Simulation summary

With PET-MAD-S 1.6 (machine-learned potential), we obtain for RbCaRhF$_6$ (F$\bar{4}$3m, #216) (remark: without LO-TO splitting) a highest optical phonon frequency at Γ of 557 cm-1.

With MACE-MPA-0 (machine-learned potential), we obtain for a freestanding sheet of aluminum monoselenide (remark: without LO-TO splitting) a highest optical phonon frequency at Γ of 421 cm-1.

With PBEsol, we obtain for BaMgAu (P4/nmm, #129) (remark: without LO-TO splitting) a highest optical phonon frequency at Γ of 250 cm-1.

With SevenNet-0 (machine-learned potential), we obtain for ZnSbSe$_2$I (C2/m, #12) (remark: doubtful: it relaxed to a cell whose proportions differ from the given one's by over 8%; without LO-TO splitting) a highest optical phonon frequency at Γ of 197 cm-1.

Calculations on MnFe$_6$Ge (P$\bar{6}$m2, #187) with SevenNet-0 (machine-learned potential) (remark: without LO-TO splitting) yield a highest optical phonon frequency at Γ of 248 cm-1.

With PBEsol, we obtain for Mg3Zn3S2Se4 (P3m1) (remark: without LO-TO splitting) a highest optical phonon frequency at Γ of 380 cm-1.

With rVV10, we obtain for C$_{11}$H$_{12}$FAtN$_4$O$_3$ (P1, #1) (remark: doubtful: the cell isn't fully relaxed; without LO-TO splitting) a highest optical phonon frequency at Γ of 3545 cm-1.

Calculations on BaLi2O2 (I41/amd) with WC (remark: without LO-TO splitting) yield a highest optical phonon frequency at Γ of 740 cm-1.

With PET-OMat-S (machine-learned potential), we obtain for Pb$_3$Cd$_3$S$_2$Se$_4$ (P$\bar{3}$m1, #164) (remark: without LO-TO splitting) a highest optical phonon frequency at Γ of 228 cm-1.

Calculations on TiV2MoO6 (R3) with MACE-MPA-0 (machine-learned potential) (remark: doubtful: it relaxed to a cell whose proportions differ from the given one's by over 8%; without LO-TO splitting) yield a highest optical phonon frequency at Γ of 634 cm-1.

With MACE-MPA-0 (machine-learned potential), we obtain for Sn$_5$Si$_{10}$C (P3m1, #156) (remark: without LO-TO splitting) a highest optical phonon frequency at Γ of 505 cm-1.

With MACE-MPA-0 (machine-learned potential), we obtain for Sr$_2$SnMg$_2$Se$_5$ (I4mm, #107) (remark: without LO-TO splitting) a highest optical phonon frequency at Γ of 253 cm-1.

Calculations on SrYMg$_4$Pd$_2$ (Amm2, #38) with MACE-MPA-0 (machine-learned potential) (remark: without LO-TO splitting) yield a highest optical phonon frequency at Γ of 228 cm-1.

Calculations on CuFe$_2$Si (Fm$\bar{3}$m, #225) with BEEF-vdW (remark: without LO-TO splitting) yield a highest optical phonon frequency at Γ of 316 cm-1.

With PET-MAD-S 1.6 (machine-learned potential), we obtain for LiVTe$_2$ (P6$_3$/mmc, #194) (remark: without LO-TO splitting) a highest optical phonon frequency at Γ of 305 cm-1.

Calculations on FeW$_3$ (Fm$\bar{3}$m, #225) with PET-OMat-S (machine-learned potential) (remark: without LO-TO splitting) yield a highest optical phonon frequency at Γ of 193 cm-1.